an As dangling bond (backed by one As, one Ga and one In) near the interface of Al2O3 on As-terminated In0.5Ga0.5As(001), 0.9 Å into the In0.5Ga0.5As from interface 1, the upper As-terminated (001) face of In0.5Ga0.5As against Al2O3
functional: HSE06
remark: one site in one model; one charge is only metastable; the carrier is trapped on other atoms nearby; this method failed its lab check on Si and SiC
ε(+1/0) − E_VBM, In0.5Ga0.5As: -0.33 eV
Ec − E(+1/0), In0.5Ga0.5As: 0.85 eV
thermodynamic transition level ε(+1/0) relative to the valence band maximum of amorphous Al2O3: 3.74 eV
E_CBM(a-Al2O3) − ε(+1/0): 1.70 eV